First-principles data

* BF₃ on an unpassivated rutile TiO₂(110) surface, coverage 0.87 per nm², intact: r2SCAN+rVV10 (remark: at best metastable, as a reacted form is lower in r2SCAN+rVV10) total Bader charge summed over the adsorbate atoms, net of nuclear charge 0.02 e, change in vacuum level on adsorption 0.44 eV
* Hf₂Si₂O₅N₂ glass, reaction Si-N + NH3 → Si-NH2 + H-N of one molecule with one Si-N bond, at one 1.7 Å bond picked as typical, with the attacked Si bonded to 2 O and 2 N, and the leaving N to 3 Si at angles of 122° and 123° to the bond: PBE0-D3(BJ) on r2SCAN+rVV10 geometries (remark: barely checked against measurements; a learned potential made the glass; probably about 0.2 eV too low, to judge by coupled cluster on molecules; the search is unsure in glasses with a metal; the attacked bond doesn't fully break; a higher saddle may lie on the way) reaction barrier measured from the free molecule and the empty glass 1.98 eV
* polar orthorhombic HfO₂ (space group 29) with cation-site Y at 6.25% and compensating O vacancies on 1.56% of the O sublattice, stress-free, one quasi-random Hf30Y2O63 cell: GGA-PBEsol (remark: not checked against measurements) VRH bulk modulus 213 GPa, Hill average of the shear modulus, μ_H 104 GPa
* monoclinic hafnium(IV) oxide, cobalt on the hafnium site, net spin 2 μB at charge +1 and 3 μB at charge 0, in a metastable form at charge 0: DD-r2SCAN (remark: the same atoms are lower as another defect; the spin is unsure; a lower electronic state was found; such values missed their lab check) vertical optical emission energy, conduction band to defect, charge +1 before capture 4.37 eV
* Ru(CH₃)F₄* → RuF₄* + CH₃* on Ru(0001): harmonic transition-state theory on RPBE//rev-vdW-DF2 (remark: further bonds break past the saddle) log10 k_f(200 °C) in s⁻¹ 9.0, log10 k_f(300 °C) in s⁻¹ 9.6, log10 k_f(400 °C) in s⁻¹ 10.1, 300 °C reverse rate constant per site at unit coverages, log10(k/s⁻¹) 6.8
* InGaZnO4 (P2/m), F on O's site next to Li on Zn's site, Ga and Zn ordered in rows, charge +2, spin 1, on the O site with 3 In and 1 Zn at a mean 2.12 Å, about C1 symmetry: HSE spin population summed over all F atoms 0.01 electrons, spin population summed over all Ga atoms -0.04 electrons, spin population summed over all In atoms -0.01 electrons, spin population summed over all Li atoms -0.01 electrons, spin population summed over all O atoms 2.03 electrons, spin population summed over all Zn atoms 0.01 electrons
* 4H-carborundum, silicon vacancies, 4H polytype, hexagonal (h) Si site, charge +2, no free-carrier scattering, 1e20 defects/cm³, averaged over directions: r2SCAN + T-matrix and Boltzmann transport (remark: this method missed its lab check on dopants that give free carriers; the defect's scattering is probably a little low; the change in the bonds probably reaches beyond the atoms calculated; a lower structure may have been missed; this charge state may not be the stable one; sensitive to a small gap between the defect's levels) κ_L (300 K, boundary MFP 20 nm) 21.0 W/mK, κ_L (300 K, boundary MFP 100 nm) 38.7 W/mK, κ_L (300 K, boundary MFP 1000 nm) 64.9 W/mK
* aqueous cleavage of the Sb-O bond of Sb(OH)2-OSb(OH)2 (a cluster model of the native oxide of a III-V compound of Sb) by HF, 3 further explicit waters, etchant at 1 mol/L, associative path: PBE0-D3(BJ)/SMD//B3LYP-D4 (remark: this method missed its lab check) maximum Gibbs energy rise from the reactants or any on- or off-path minimum to a later transition state at 25 °C 35.6 kJ mol⁻¹, common logarithm of the transition-state theory (TST) rate per bond per second in 1 molar etchant at 25 °C 6.6